Computed values

compound  symmetry  system  functional  remark  result
Ir  -  at 4 GPa  TPSS  -  mean density of states in a window of roughly ±0.2 eV centred on E_F 0.891 states/eV per atom; average v_F 8.053 10⁵ m/s
CoPtSi4  P4/mmm, no. 123  -  revTPSS  -  mean density of states in a window of roughly ±0.2 eV centred on E_F 0.205 states/eV per atom
NaLaRu2O6  I-42m, no. 121  +0.8% biaxial strain in the (001) plane  DFT (PBE)  doubtful  mean density of states in a window of roughly ±0.2 eV centred on E_F 0.440 states/eV per atom; spin polarisation near the Fermi level -51.44 %
Hf4NbN5  Immm, no. 71  -  DFT (LDA)  -  mean density of states in a window of roughly ±0.2 eV centred on E_F 0.346 states/eV per atom
Hf2RuNiSi2  R-3m, no. 166  -  DFT (r2SCAN)  doubtful  mean density of states in a window of roughly ±0.2 eV centred on E_F 0.222 states/eV per atom
NiAsSe3  C2/m, no. 12  -3.6% biaxial strain in the (001) plane, other dimensions held  rev-vdW-DF2  -  mean density of states in a window of roughly ±0.2 eV centred on E_F 0.606 states/eV per atom; strain energy 25.45 meV atom⁻¹; direction-averaged in-plane stress σ_ip (positive for tension) -5.770 GPa
Mn3Ni3SbP2  P-6, no. 174  -  DFT (PBEsol)  -  mean density of states in a window of roughly ±0.2 eV centred on E_F 0.729 states/eV per atom; spin polarisation near the Fermi level -42.28 %; largest atomic spin magnetic moment 2.482 μ_B
La2CoZrO6  P4/mmm, no. 123  -  DFT (PBEsol)  -  mean density of states in a window of roughly ±0.2 eV centred on E_F 0.186 states/eV per atom; spin polarisation near the Fermi level -21.48 %; largest atomic spin magnetic moment 0.400 μ_B
B2 AgLa  -  -  DFT (PBEsol)  -  mean density of states in a window of roughly ±0.2 eV centred on E_F 1.060 states/eV per atom; average v_F 4.676 10⁵ m/s
rock-salt SnAs  Fm-3m, no. 225  -  LDA (VWN)  doubtful  mean density of states in a window of roughly ±0.2 eV centred on E_F 0.333 states/eV per atom
WMoN2  Pmm2  -1.5% uniaxial strain along [001]  DFT (PBE)  -  mean density of states in a window of roughly ±0.2 eV centred on E_F 0.527 states/eV per atom; average v_F 5.411 10⁵ m/s; strain energy 3.891 meV atom⁻¹; applied uniaxial stress (σ > 0 for tension) -8.030 GPa
Ru2PtNi  P-6m2, no. 187  -  DFT (PBEsol)  -  mean density of states in a window of roughly ±0.2 eV centred on E_F 1.248 states/eV per atom; direction-averaged Drude plasma frequency 5.863 eV; Drude plasma frequency for light polarized in the basal plane 6.217 eV; intraband plasma energy for polarisation parallel to the c axis 5.082 eV; orientationally averaged ρλ figure of merit 6.494 10⁻¹⁶ Ω m²; basal-plane ρλ 6.062 10⁻¹⁶ Ω m²